Simulation summary

Task: estimate the rev-vdW-DF2 result for the band of the Hf-O stretch of OH bonded to Hf (one mode per cell) at the reacting site after the step O-Hf(NEtMe)(OH)2* + H2O → O-Hf(OH)3* + HNEtMe (earlier: Hf(NEtMe)4 binds at O-H and loses NEtMe as HNEtMe, then H2O replaces the grafted group's NEtMe with OH, releasing HNEtMe (twice)) on Q³ α-cristobalite SiO2(101) surface (4.9 SiOH nm⁻²) (cell area 1.6 nm²) (remark: such values missed their lab check in r2SCAN+rVV10; the product may have lower forms).
Answer: harmonic vibrational frequency 681 cm-1